Computed values

Q: What does DFT-r2SCAN give for Ag2MgGeTe4 (I-42m)?
A: The lattice thermal conductivity along a at 300 K by the Boltzmann equation in r2SCAN is 1.23 W/(m K), the lattice thermal conductivity along b at 300 K by the Boltzmann equation in r2SCAN is 1.23 W/(m K), the lattice thermal conductivity along c at 300 K by the Boltzmann equation in r2SCAN is 0.88 W/(m K), the free path beyond which half of the heat is carried at 300 K by the Boltzmann equation in r2SCAN is 25.7 nm, the mean lattice thermal conductivity with one isotope of each element at 300 K by the Boltzmann equation in r2SCAN is 1.13 W/(m K) and the share of the heat-carrying phonons' scattering that is by four-phonon collisions at 300 K by the Boltzmann equation in r2SCAN is 26.1 %.

Task: estimate the DFT-r2SCAN result for a (111)-oriented surface of monoclinic La₃Si₂O (C2/c, no. 15).
Answer: work function 2.41 eV